Calculated properties

tetragonal Ni6InSb (P4/mmm, No. 123) by HSE06 => mean density of states in a window of roughly ±0.2 eV centred on EF 0.413 states/eV per atom
orthorhombic Cr2Pd2AgAu3 (Fmmm, No. 69) by PBEsol => mean density of states in a window of roughly ±0.2 eV centred on EF 0.570 states/eV per atom, spin polarization ratio near the Fermi energy 80.27 %, Hill-averaged shear modulus GH 54.82 GPa, Young's modulus (Voigt–Reuss–Hill average) 147.9 GPa, maximum local spin moment 3.608 μ_B, polycrystalline Poisson's ratio ν (Hill average) 0.349